formula, symmetry, system, theory, remark, surface energy γ [J/m^2], measured
rhombohedral Ag1 Hg2 In1 Y4(112̄0) slab, R3̄m, 5.2 Å film, LDA, doubtful: it includes the strain energy of another functional's geometry, 1.34, -
orthorhombic Ge1 Tl1 Y1(010) slab, Cmcm, 10.3 Å film, PET-OMat-S (machine-learned potential), -, 0.90, -
Ni3Ga, Pm-3m, "(111) surface, 4.1 Å film", PBE, -, 1.62, -
cubic Co1 Mn1(110) slab, Pm3̄m, 4.0 Å film, PET-OMat-S (machine-learned potential), -, 2.50, -
orthorhombic Nb1 Si4 Y1(010) slab, Amm2, 5.5 Å film, PBE, -, 1.64, -
CuPt-ordered InAlP2, R3m, "(11-20) surface, 8.0 Å film", MACE-MPA-0+D3(BJ) (machine-learned potential), -, 0.88, -
trigonal C1 Ge1 Si1(112̄0) slab, P3m1, 9.9 Å film, PBEsol, -, 1.04, -
trigonal Al1 C2 V1(112̄0) slab, P3m1, 8.5 Å film, rev-vdW-DF2, doubtful: it includes the strain energy of another functional's geometry, 2.18, -
NaCl-type YSb(110) slab, -, 10.8 Å film, r²SCAN, doubtful: it includes the strain energy of another functional's geometry, 1.15, -
hexagonal Au2 Ba1(112̄0) slab, P6/mmm, 9.6 Å film, LDA, doubtful: it includes the strain energy of another functional's geometry, 0.84, -
diaspore (HAlO₂), -, "(010) facet, 7.1 Å film", PBE+D3, doubtful: it includes the strain energy of another functional's geometry, 1.94, "HAlO2 (boehmite, Cmcm): mean surface energy 0.5 J/m² (surface enthalpy)"
In4P2AsSb, Cm, "(010) surface, 8.7 Å film", PET-OMAD-S (machine-learned potential), -, 0.53, -
wurtzite AlN(101̄0) slab, P6₃mc, 10.8 Å film, PW91, doubtful: it includes the strain energy of another functional's geometry, 2.14, -
Si2N2O, Cmc21, "(010) surface, 11.1 Å film", PET-OMat-S+D3(BJ) (machine-learned potential), -, 2.32, -
D023 ZrAl₃(100) slab, -, 4.0 Å film, LDA, doubtful: it includes the strain energy of another functional's geometry, 1.92, -
zinc-blende ZnS, F-43m, "(110) surface, 5.7 Å film", RPBE, -, 0.45, -
BaSnS2, P21/c, "(010) surface, 18.0 Å film", PET-OMAD-S+D3(BJ) (machine-learned potential), -, 0.44, -
hexagonal Te1 Zn1(101̄0) slab, P6₄22, 9.9 Å film, PBEsol, -, 0.35, "Te1 Zn1 (F-43m): surface energy 0.56 J/m² ((110) face, fracture energy, fracture experiments)"
rhombohedral Pb1 S1 Se1 Sn1(112̄0) slab, R3m, 8.4 Å film, rev-vdW-DF2, doubtful: it includes the strain energy of another functional's geometry, 0.40, -
tetragonal Pb2 Pd1(101) slab, I4/mcm, 9.1 Å film, r2SCAN+SOC, doubtful: it includes the strain energy of another functional's geometry, 0.52, -
dhcp Al, P63/mmc, "(0001) surface, 16.5 Å film", r²SCAN, doubtful: it includes the strain energy of another functional's geometry, 0.93, "Al (fcc, Fm-3m): mean surface energy 1.169 J/m² (polycrystal, ultrasonic measurement)"
α-Ta2C, P-3m1, "(10-10) surface, 8.0 Å film", PBEsol, -, 3.92, -
trigonal Fe2 Ni9 Pt1(0001) slab, P3̄m1, 18.6 Å film, EAM (force field), -, 1.71, -
CrB-type CaSi(100) slab, -, 11.2 Å film, PET-OMat-S (machine-learned potential), -, 0.90, -